Computed values

* NdNi2P2 (space group I4/mmm, tetragonal), (100) surface, 3.9 Å film: PBEsol E<sub>vac</sub> − E<sub>F</sub> 3.65 eV
* Sr<sub>2</sub>GeO<sub>4</sub> (space group P2<sub>1</sub>/c), rubidium-for-strontium substitution (8-fold site), 1-in-8 replacement: HSE06 theoretical largest E<sub>g</sub> near the Fermi energy 2.718 eV, theoretical electronic gap between occupied and empty levels 2.272 eV, net spin magnetisation per cell 1 μB, highest spin moment of any atom 0.449 μB